First-principles data

interstitial O in amorphous In2O3 (at a site where it rests at charge 0 as a peroxide ion, with O bonded to In at 2.20 Å, In at 2.49 Å, In at 2.58 Å, In at 2.65 Å, and O bonded to In at 2.21 Å, In at 2.27 Å, In at 2.31 Å, Fermi level at the conduction band minimum, against ½O2) was studied in r²SCAN (remark: a learned potential made the glass; not checked against measurements, and a related check on crystals missed; a single hole may be bound too weakly; one site in one model), where its formation energy (charge -1) equals 1.06 eV.
Within r2SCAN+rVV10, one Na atom on unsupported 1H-MoS₂ monolayer with three S columns removed around a single ring (remark: this method missed its lab check) is found to have a binding energy (at its deepest site, against the free atom, positive if bound) of 2.97 eV, an energy relative to the free atom (at the transition state for passing through) of 1.21 eV, an energy relative to bulk Na (at its deepest site) of -1.84 eV, an energy relative to bulk Na (at the transition state for passing through) of 2.35 eV, an energy relative to an adatom on the pristine sheet (at its deepest site) of -1.47 eV and an energy relative to an adatom on the pristine sheet (at the transition state for passing through) of 2.71 eV.
The reaction OH* + EtOH → OEt* + H2O (EtOH = ethanol) on β-Si3N4(0001) with 6.0 OH and 6.0 NH per nm² (1.50 nm² cell) was studied in r2SCAN+rVV10 (remark: not checked against measurements; the slab has a lower form), where its reaction energy (from the separated reactants to the adsorbed products) equals -0.63 eV, its reaction energy (from the separated reactants to the separated products) equals -0.08 eV and its desorption energy of the gaseous product equals 0.55 eV.
Within ωB97X-D3(BJ), gaseous NI3 (name: nitrogen triiodide) is found to have a N-I distance (center to ligand) of 2.055 Å, a smallest I-N-I angle of 110 degrees and a largest I-N-I angle of 111 degrees.
Mo((CH3)3CN)2(CH3NCH2)(N(CH3)2) adsorbed on Mo(110) precovered with 24.0 B per nm² (1.75 nm² surface supercell) was studied in RPBE//rev-vdW-DF2 (remark: the same calculation in rev-vdW-DF2 missed its lab check on clean surfaces; the search may have missed a lower arrangement of the layer), where its formation energy (against Mo(s), CH4(g), NH3(g) and H2(g)) equals 13.37 eV and its change in adsorption energy from the clean surface (positive if weaker) equals 1.35 eV.
hexagonal CaRh₃B₂ [P6/mmm] (r2SCAN-relaxed structure) was studied in GGA-PBEsol, where its product ρλ of resistivity and mean free path (constant mean free path, along a) equals 27.9 ×10⁻¹⁶ Ω m², its product ρλ of resistivity and mean free path (constant mean free path, along c) equals 16.3 ×10⁻¹⁶ Ω m² and its product ρλ of resistivity and mean free path (constant mean free path, from the conductivity's mean over directions) equals 22.6 ×10⁻¹⁶ Ω m².
the unimolecular decomposition of SeHBr(g) to SeH(g) and Br(g) was studied in CCSD(T)//ωB97X-D3(BJ) (remark: not checked against measurements), where its bond dissociation energy at 0 K equals 2.03 eV.
An In atom (bonded to 5 O; 3.94 Å from the defect) at an O vacancy holding one H (charge -1; as H on metal; the missing O was bonded to 2 In, 1 Ga and 1 Zn; nearest metals In at 1.3 Å, In at 2.1 Å, Ga at 2.3 Å, Zn at 2.7 Å and Ga at 3.4 Å) in amorphous InGaZnO4 (cooled at 3 K/ps) was studied in r²SCAN (remark: not checked against measurements; a learned potential made the glass; metals trap two of the electrons, and in HSE06 such forms are almost never as stable as charge +1; without the cell's charged background, about 0.2 eV higher per unit of positive charge; with the core hole its sign may differ), where its initial-state In 1s binding-energy shift (relative to its element's mean in the defect-free film) equals 0.34 eV and its initial-state In 1s binding-energy shift (relative to the same atom without the defect) equals 0.27 eV.